| formula | symmetry | method | result |
|---|---|---|---|
| WMnGa₂O₈ | Cmmm, #65 | PBEsol+DMFT | largest long-lived d-shell local moment in the paramagnetic state 2.967 Bohr magnetons; highest instantaneous on-site magnetic moment of the d electrons 3.165 Bohr magnetons |
| VNiO₄ | C2/m, #12 | PBEsol+DMFT | largest long-lived d-shell local moment in the paramagnetic state 0.742 Bohr magnetons; highest instantaneous on-site magnetic moment of the d electrons 1.393 Bohr magnetons; ratio of the quasiparticle effective mass to the band mass 2.272 |